First-principles data

rev-vdW-DF2 predicts that an ordered monolayer of the amine C8H19N (R-NH2 → RNH2*, R = octyl) on bare Ir(111) surface (3.93 molecules per nm², 1 per cell) has a number of gauche torsions along the tails, Ng of 0 per cell, a mean molecule–substrate bond count of 1 per molecule and a d(N_mol–Ir_surf) of 2.18 angstrom. rev-vdW-DF2 gives an ordered monolayer of the phosphonic acid C12H27O3P (R-PO(OH)2 → RPO3H* + ½ H2, R = dodecyl) on bare CoSi2(111), ending in a Si-Co-Si trilayer (3.28 molecules per nm², 2 per cell) a number of gauche torsions along the tails, Ng of 0 per cell, a mean molecule–substrate bond count of 1.5 per molecule and a mean d(O_mol–Si_surf) of 1.74 angstrom.